| Compound | Symmetry | Case | Theory | DOS within ~0.2 eV of EF [states/eV per atom] |
|---|---|---|---|---|
| Cu3Au-type PtCu3 | - | - | r²SCAN | 0.418 |
| (001)-oriented orthorhombic CaZnSn surface | Pnma | film thickness 7.9 Å | r²SCAN | 0.186 |